First-principles data

Task: estimate the rev-vdW-DF2 result for Sn4Ge3PbSi2 in R3m.
Answer: calculated band gap Eg 0.0 eV